amorphous HfO₂ layer between Ti₃AlC(001) electrodes, interface #2
functional: DFT (r2SCAN)
remark: one small model of the interface; the same calculation in HSE06 failed its lab check
electron barrier from the Fermi level to the oxide's CBM: 0.61 eV

amorphous phase of InGaZnO₄ (3 K/ps quench), Ga atom (bonded to 5 O; 3.49 Å from the defect) at an O vacancy holding one H (charge -1; as H on metal; the missing O was bonded to 3 In; nearest metals In at 1.9 Å, In at 1.9 Å, In at 2.0 Å, Zn at 2.9 Å and Ga at 3.5 Å)
functional: LAK on r²SCAN geometries
remark: such values missed their lab check; a learned potential made the glass; metals trap two of the electrons, and in HSE06 such forms are almost never as stable as charge +1; includes a lasting rearrangement of the glass
quadrupole coupling C_Q of ⁷¹Ga: -21.3 MHz